According to r²SCAN, a (102)-oriented surface of palladium telluride (Pd₄Te) in P4̄2₁c has a molecular CH₄ adsorption energy (DFT, r2SCAN) of -0.23 eV.
At the r²SCAN level, CsY14Ge12Te2 in Immm shows a bulk modulus B_0 of 64 GPa.
According to r²SCAN, intermetallic Tc₆CoIr₃ in P2₁/m has a bulk modulus B_0 of 329 GPa.
At the r²SCAN level, the Ba₄Nd₂Cu₅TaO₁₄(010) surface in Pmm2 shows a surface energy γ of 0.94 J/m^2.
According to HSEsol, BaRu(SO4)2 in C2/m has a computed band-gap energy of 3.52 eV.
According to r2SCAN+rVV10, lanthanum iridium silicide (LaIr₂Si₂) in I4/mmm has a magnetic moment per atom of 0.00 μ_B/atom.
At the r²SCAN level, HfIn in Cmcm shows a formation energy from the elements of -0.20 eV/atom.
According to r²SCAN, copper scandium titanium nitride (CuSc₂Ti₆N₇) in P4₃32 has a magnetic moment per atom of 0.00 μ_B/atom.